Crystal; Space group; Case; Theory; Calculated E_g (direct) [eV]
CsYCdCl6; P312; on the lattice of CsYCdBr6; DFT (LDA); 3.709
In3AlAsSb3; P3m1, No. 156; cell parameters taken from Ga3AlAsSb3; HSE12s; 0.391
Bi3Tl3Se2STe3; Cm; -; DFT-r2SCAN; 0.662
PbCd3S2Te2; P3m1; -; TASK; 1.501
InAl2P3; P3m1, No. 156; ε_biax = +0.5% in the (0001) plane; DFT-PBEsol; 1.816
ordered Sr0.5Ba0.5O2; C2/m, No. 12; -; DFT-HSE06; 4.081
PbBi2TiO6; R3, No. 146; -; r2SCAN+rVV10; 2.622
Li2MgGeSe3S; P1, No. 1; -; DFT (LDA); 2.173